DFT results

CeLaCd3Pb3 (P-4m2) (+2.4% biaxial strain in the (100) plane) was studied in r2SCAN, where its energy relative to the unstrained cell equals 7.259 meV/atom and its mean in-plane stress, positive in tension equals 1.726 GPa.